DFT results

At the r2SCAN meta-GGA level, a (010)-oriented surface of monoclinic TbMoO4F (space group P21/c) (O termination above O, from the bulk band edges) (remark: 4f levels left out) shows an electron affinity of 5.0 eV.
According to r2SCAN meta-GGA, a (11-20)-oriented surface of rhombohedral Sr2BiIrO6 (space group R-3) (O termination above O and O, from the bulk band edges) has an electron affinity of 4.3 eV.
At the HSE06 hybrid DFT level, the (100) surface of RbVO2(SeO4)·3H2O (space group P21) (ending in H over O and O, from the bulk band edges) shows an electron affinity of 3.5 eV.
According to HSE06 hybrid DFT, a (110)-oriented surface of titanite-type CaGe2O5 (space group C2/c) (O termination above CaGeO, from the bulk band edges) has an electron affinity of 4.0 eV.
According to HSE06 hybrid DFT, a (001)-oriented surface of monoclinic monocalcium gallate (2 O termination above O, O, CaGa, CaGa, Ga, Ga, O, O, 2 O, 2 O, O, O, Ga, Ga, CaGa and Ga, from the bulk band edges) has an electron affinity of 3.1 eV.
At the r2SCAN meta-GGA level, a (20-1)-oriented surface of monoclinic Ga4SnO8 (space group C2/m) (O termination above Ga, from the bulk band edges) shows an electron affinity of 6.1 eV.
At the HSE06 hybrid DFT level, a (103)-oriented surface of tetragonal Ba2Zn3As2O2 (space group I4/mmm) (ZnO termination above BaZn, from the bulk band edges) shows an electron affinity of 2.8 eV.
According to r2SCAN+U, a (100)-oriented surface of orthorhombic Mg3Fe2O7 (space group Cmc21) (MgO termination above O, from the bulk band edges) has an electron affinity of 4.6 eV.
According to r2SCAN meta-GGA, a (001)-oriented surface of monoclinic SrGa2As2 (space group P2/m) (SrGa termination above As, from the bulk band edges) has an electron affinity of 2.7 eV.
At the HSE06 hybrid DFT level, the (10-2) surface of K6Ti2O7 (space group P21/c) (ending in KO over K, from the bulk band edges) shows an electron affinity of -0.2 eV.
At the r2SCAN meta-GGA level, a (210)-oriented surface of cubic strontium nitride fluoride (Sr2NF) (space group Fd-3m) (N (out of Sr2N2F2) termination above Sr, Sr2NF2 (out of Sr2N2F2) and Sr, from the bulk band edges) shows an electron affinity of 1.3 eV.
According to HSE06 hybrid DFT, a (010)-oriented surface of orthorhombic LaMgB3O7 (space group Cmme) (half a layer of LaO termination above BO, from the bulk band edges) has an electron affinity of -0.2 eV.
At the HSE06 hybrid DFT level, a (001)-oriented surface of monoclinic CuZn2IrO6 (space group P21/c) (Zn termination above O, from the bulk band edges) shows an electron affinity of 4.8 eV.
According to HSE06 hybrid DFT, a (01-12)-oriented surface of rhombohedral trimagnesium dinitride (Mg3N2) (space group R-3c) (Mg termination above N, from the bulk band edges) has an electron affinity of 2.4 eV.
According to r2SCAN+U, the (100) surface of BaSrMnWO6 (space group F-43m) (ending in O over BaSr, from the bulk band edges) has an electron affinity of 1.1 eV.
At the r2SCAN meta-GGA level, a (001)-oriented surface of monoclinic CaHfSi2O7 (space group C2) (half a layer of O termination above Si, from the bulk band edges) shows an electron affinity of 4.8 eV.
According to HSE06 hybrid DFT, a (001)-oriented surface of tetragonal Ag2BeSnSe4 (space group I-42m) (half a layer of Ag termination above 2 Se, from the bulk band edges) has an electron affinity of 4.3 eV.
At the HSE06 hybrid DFT level, a (0001)-oriented surface of trigonal zirconium(IV) molybdate (space group P-31c) (3 O termination above 3 Mo, from the bulk band edges) shows an electron affinity of 5.4 eV.
According to HSE06 hybrid DFT, a (010)-oriented surface of orthorhombic Y2CrS4 (space group Pca21) (S (out of YCrS3) termination above YCrS2 (out of YCrS3) and Y, from the bulk band edges) has an electron affinity of 4.3 eV.
At the HSE06 hybrid DFT level, a (101)-oriented surface of monoclinic CdZn2Se3 (space group Cc) (Se termination above CdZn2Se, from the bulk band edges) shows an electron affinity of 4.1 eV.
According to r2SCAN meta-GGA, a (010)-oriented surface of monoclinic CuGaTeS (space group Cc) (Ga termination above TeS, from the bulk band edges) has an electron affinity of 4.0 eV.
At the r2SCAN meta-GGA level, a (11-20)-oriented surface of rhombohedral SrGe7P12 (space group R-3) (half a layer of SrGe termination above P, from the bulk band edges) shows an electron affinity of 3.6 eV.
According to r2SCAN meta-GGA, a (10-11)-oriented surface of rhombohedral PdGeF6 (space group R-3) (half a layer of Pd termination above F, from the bulk band edges) has an electron affinity of 6.9 eV.
At the r2SCAN meta-GGA level, the (11-20) surface of SiP2O7 (space group P63/m) (ending in half a plane of O over half a plane of O and O, from the bulk band edges) shows an electron affinity of 3.9 eV.